| Formula | Symmetry | Case | Functional | Remark | Result |
|---|---|---|---|---|---|
| BaCaPt2N2 | P-4m2 | - | LDA | - | density of states N(E) averaged over approximately EF ± 0.2 eV 0.280 states/eV per atom |
| TiRu3Al2 | Cmmm | - | r2SCAN | - | density of states N(E) averaged over approximately EF ± 0.2 eV 0.693 states/eV per atom; Drude plasma energy ħω_p averaged over directions 5.314 eV; orientation-averaged ρλ product 9.331 10⁻¹⁶ Ω m² |
| AgZrZn2 | P4/mmm | - | LDA | - | density of states N(E) averaged over approximately EF ± 0.2 eV 0.564 states/eV per atom; average Fermi velocity 5.718 10⁵ m/s |
| SnSi4Ge2C | Pm | +1% biaxial strain in the (001) plane | AM05 | - | density of states N(E) averaged over approximately EF ± 0.2 eV 0.122 states/eV per atom |
| YLuAl6 | P-6m2 | - | PBEsol+SOC | doubtful | density of states N(E) averaged over approximately EF ± 0.2 eV 0.332 states/eV per atom |
| Ca3InO | Pm-3m | at 4 GPa | HSE06 | - | density of states N(E) averaged over approximately EF ± 0.2 eV 0.537 states/eV per atom |
| VSn2S3Se3 | R3 | -1.2% biaxial strain in the (0001) plane | HSE06+D3(BJ) | - | density of states N(E) averaged over approximately EF ± 0.2 eV 0.214 states/eV per atom; energy difference ΔE with respect to the unstrained lattice 3.240 meV atom⁻¹; direction-averaged in-plane stress σip (positive for tension) -2.036 GPa |
| HfWGa | Imma | - | r2SCAN | - | density of states N(E) averaged over approximately EF ± 0.2 eV 0.610 states/eV per atom; Drude plasma energy ħω_p averaged over directions 4.184 eV; orientation-averaged ρλ product 13.44 10⁻¹⁶ Ω m² |
| VNbCSn | P-3m1 | - | rev-vdW-DF2 | - | density of states N(E) averaged over approximately EF ± 0.2 eV 0.555 states/eV per atom |
| Hf4CuZnN2 | P-6m2 | - | HISS+SOC | doubtful: the k-mesh, or the interpolation on it, may be too coarse | density of states N(E) averaged over approximately EF ± 0.2 eV 0.372 states/eV per atom |
| RuNi3 | I4/mmm | - | PBEsol | - | density of states N(E) averaged over approximately EF ± 0.2 eV 1.548 states/eV per atom; average Fermi velocity 2.133 10⁵ m/s; VRH shear modulus G 117.7 GPa; VRH Young's modulus 307.4 GPa; elastic stiffness constant C11 363.6 GPa; elastic stiffness constant C12 219.6 GPa |
| ZnPtAs | F-43m | on the lattice of MgPtAs | HSE06 | - | density of states N(E) averaged over approximately EF ± 0.2 eV 0.332 states/eV per atom; average Fermi velocity 8.971 10⁵ m/s |
| CaLu2AlO | P4/mmm | - | LDA | - | density of states N(E) averaged over approximately EF ± 0.2 eV 0.398 states/eV per atom |
| Y2LaNi | P4mm | - | LDA | - | density of states N(E) averaged over approximately EF ± 0.2 eV 1.483 states/eV per atom; average Fermi velocity 2.595 10⁵ m/s |
| Ga2Al2P3Bi | P3m1 | - | HSE06 | - | density of states N(E) averaged over approximately EF ± 0.2 eV 0.077 states/eV per atom; VRH shear modulus G 38.19 GPa; VRH Young's modulus 97.56 GPa; elastic stiffness constant C11 126.1 GPa; elastic stiffness constant C12 53.00 GPa; elastic stiffness constant C13 36.07 GPa |
| CaMn2Sn2 | I4/mmm | - | r2SCAN | - | density of states N(E) averaged over approximately EF ± 0.2 eV 0.325 states/eV per atom; maximum spin magnetic moment on a single atom 3.979 μB |
| W | Im-3m | +1% uniaxial strain along [111] | HSE06 | - | density of states N(E) averaged over approximately EF ± 0.2 eV 0.300 states/eV per atom; average Fermi velocity 9.679 10⁵ m/s |
| D019 Sc3In | - | - | PBEsol | - | density of states N(E) averaged over approximately EF ± 0.2 eV 1.922 states/eV per atom |
| antiperovskite Ti3AlC | - | +2.4% biaxial strain in the (001) plane, other dimensions held | r2SCAN | - | density of states N(E) averaged over approximately EF ± 0.2 eV 0.631 states/eV per atom; energy difference ΔE with respect to the unstrained lattice 20.19 meV atom⁻¹; direction-averaged in-plane stress σip (positive for tension) 8.685 GPa |
| TiVRu2Si4 | P4/mmm | on the lattice of TiVNi2Si4 | HSE06 | - | density of states N(E) averaged over approximately EF ± 0.2 eV 0.386 states/eV per atom; spin polarization near the Fermi level -8.53 %; maximum spin magnetic moment on a single atom 1.635 μB |
| LaPtSi | I4_1md | -1% biaxial strain in the (001) plane | SCAN+rVV10 | - | density of states N(E) averaged over approximately EF ± 0.2 eV 0.609 states/eV per atom; energy difference ΔE with respect to the unstrained lattice 2.455 meV atom⁻¹; direction-averaged in-plane stress σip (positive for tension) -1.724 GPa |
| SrPdMg | P-6m2 | - | r2SCAN+SOC | - | density of states N(E) averaged over approximately EF ± 0.2 eV 0.420 states/eV per atom; average Fermi velocity 6.756 10⁵ m/s |
| TaWN2 | Pmn21 | - | HSE12s+SOC | - | density of states N(E) averaged over approximately EF ± 0.2 eV 0.402 states/eV per atom |
| WTiN | P2/m | on the lattice of WMoN | r2SCAN+SOC | - | density of states N(E) averaged over approximately EF ± 0.2 eV 0.569 states/eV per atom |